Calculated properties

amorphous HfO2 (6.7 F nm⁻²), top Hf atom (originally bonded to 5 F and 1 O) carrying 2 hfac (the surface has 2 F fewer), 1.19 nm² cell by r²SCAN+rVV10 (remark: crowded by its periodic images; one patch of a glass that a learned potential made; the surface is metastable, as it has a lower form) → net Bader charge on the Hf atom 2.84 e, Σq_Bader over the ligands -1.54 e, outward displacement of the Hf atom 0.19 Å, minimum bond length of the Hf atom to the surface 1.94 Å, number of surface bonds retained by the Hf atom 5